Calculated properties

HSE06-D3(BJ)//r²SCAN+rVV10 run on α-cristobalite SiO2(101) with 4.9 single silanols per nm², reaction O-SiMe2(NMe2)* + H2O2 → O-SiMe2(OOH)* + HNMe2 (co-reactant's ligand exchange; following O-H* + SiMe2(NMe2)2 → O-SiMe2(NMe2)* + HNMe2; the grafted Si is bonded to one O of the surface), 1.63 nm² cell (remark: r2SCAN+rVV10 missed its lab check on barriers; a higher saddle may lie on the way; a lower path may exist) finished: transition-state energy relative to the adsorbed state = 1.02 eV, energy of the transition state above the separated reactants = 0.29 eV, reverse barrier from the adsorbed products = 1.57 eV, overall energy barrier including desorption (largest rise from any state to a later one) = 1.02 eV